{"formula": "gaseous BH3(OH2)⁺", "case": "doublet, cation of: aquatrihydridoboron", "xc": "ωB97X-D3(BJ)", "highest Hirshfeld spin population on one lone H on the central B": 0.25, "Hirshfeld spin population on the aqua ligand": 0.08}
{"formula": "gaseous BH3(py)⁺", "case": "doublet, cation of: trihydrido(pyridine)boron", "xc": "ωB97X-D3(BJ)", "highest Hirshfeld spin population on one lone H on the central B": 0.23, "Hirshfeld spin population on the pyridine ligand": 0.12}